Calculated properties

| crystal | symmetry | case | functional | remark | result |
|---|---|---|---|---|---|
| diamond cubic Si | - | Cᵢ–Hᵢ pair, overall spin moment 1 μB when the defect charge is 0, 0 μB when it is -1 | r²SCAN | one charge would lose its carrier to a band; such values missed their lab check | PL FWHM (0 K, hole capture, initial charge -1) 0.13 eV |
| β-Si₃N₄ | - | Hᵢ center, total spin moment of 1 μB in the 0 charge state and 0 μB in the -1 charge state, with a metastable structure in the 0 charge state | HSE06 | one charge is never the lowest (negative U); such values missed their lab check | emission linewidth at 0 K for electron capture by the 0 charge state 0.83 eV |
| monoclinic HfO2 | P21/c | La on Hf's site next to interstitial H, net spin 1 μB at charge -1 and 0 μB at charge -2, in a metastable form at charge -1 | HISS | one charge is never the lowest (negative U); the host also self-traps holes; such values missed their lab check | PL FWHM (0 K, hole capture, initial charge -2) 0.52 eV |
| wurtzite GaN | - | Re_Ga center, overall spin moment 1 μB when the defect charge is +1, 0 μB when it is 0 | r²SCAN | one charge would lose its carrier to a band; such values missed their lab check | PL FWHM (0 K, hole capture, initial charge 0) 0.35 eV |
| 4H-SiC | P63mc | interstitial Fe, net spin 3 μB at charge +1 and 2 μB at charge 0, in a metastable form at charge 0 | HSE06 | such values missed their lab check | emission linewidth at 0 K for electron capture by the +1 charge state 0.33 eV; PL FWHM (0 K, hole capture, initial charge 0) 0.40 eV |